Computed values

Compound	Space group	Case	Functional	Remark	Result
F3 V1	Pm$\bar{3}$m	neutral H interstitial, in the fluorine-rich limit, using a cell of 32 atoms	MS1	doubtful: it includes the strain energy of another functional's geometry	formation enthalpy 2.42 eV
O8 Ti4 V1	C2/m	neutral Ti vacancy (site 1 of 3), 26 atoms per supercell, pure elements as reference	GAM	doubtful: it includes the strain energy of another functional's geometry	formation enthalpy 1.85 eV
Ge1 La1 Ru1	P4/nmm	neutral H interstitial, 24-atom supercell	LDA	-	DOS within ~0.4 eV of E$_F$ 0.666 states/eV per atom
Hf1 S7 Se1 Zr3	P3m1	Sc dopant on a Zr site (site 1 of 3), site fraction 1/9	rev-vdW-DF2	-	substitutional energy 0.48 eV